Computed values

Compound	Space group	Theory	Result
YCoIn5	P4/mmm	DFT (r2SCAN)	crystallographic density Dx 7.79 g cm⁻³; decomposition energy ΔEd (compound minus competing phases) 1 meV per atom; cohesive energy (E_coh) 3.28 eV atom⁻¹; density of states at the Fermi level 0.32 per eV per atom
BaAu2P4	Fddd	hybrid DFT (HSE06)	theoretical band gap Eg 0.68 eV
InAsS4	I-4	r2SCAN+rVV10	crystallographic density Dx 3.48 g cm⁻³; decomposition energy ΔEd (compound minus competing phases) 84 meV per atom; cohesive energy (E_coh) 3.31 eV atom⁻¹
Cu4TiS4	I-42m	r2SCAN+rVV10	shear modulus G 40 GPa; Young's modulus E 104 GPa